Simulation summary

Mg$_{2}$ZnO$_{3}$ in P$\bar{3}$m1, no. 164, +0.8% uniaxial strain parallel to [0001] by PBEsol => calculated E$_{gap}$ 3.0 eV